Q: What does HSE06-D3(BJ)//r2SCAN+rVV10 give for the etch step (*N)3SiF + HF(g) + HF(g) → (*N)2SiF2 + *NH + HF(g) (HF breaking the Si-N back bond, with a second HF as the proton's relay) on β-phase Si<sub>3</sub>N<sub>4</sub> (10-10) surface functionalized with NH<sub>2</sub> at 4.5 groups/nm² and NH at 4.5 groups/nm² (simulation cell of 1.32 nm²)?
A: The computed initial thin-slab band gap including surface states is 4.85 eV, the slab HOMO energy vs. vacuum before the reaction step is -5.67 eV, the E<sub>LUMO</sub> (slab, before reaction, vs. vacuum) is -0.82 eV, the computed electronic band gap of the thin slab model at the end of the step, including surface states, with any evolved gas removed is 4.78 eV, the highest occupied orbital energy ε<sub>HOMO</sub> of the slab relative to E<sub>vac</sub> (post-step, any volatile product removed) is -5.63 eV and the lowest unoccupied orbital energy ε<sub>LUMO</sub> of the slab relative to E<sub>vac</sub> (post-step, any volatile product removed) is -0.85 eV.

Task: estimate the HSE06-D3(BJ)//r2SCAN+rVV10 result for the reaction O-H* + GaMe3 → O-GaMe2* + CH4 (first ligand exchange) on hydroxylated monoclinic HfO<sub>2</sub>(-111), with 2.3 terminal OH and 2.3 bridging OH per nm² (in-plane supercell area of 1.31 nm²) (remark: other bonds change too).
Answer: computed band gap of the thin slab at the transition state (surface states included) 5.24 eV, computed thin-slab band gap with surface states for the product surface after any gaseous product has desorbed 5.71 eV, highest occupied orbital energy E<sub>HOMO</sub> of the reacted slab (vacuum level at zero, any gaseous product desorbed) -7.25 eV and lowest unoccupied orbital energy of the slab on the vacuum scale after the step, once any gaseous product has left -1.53 eV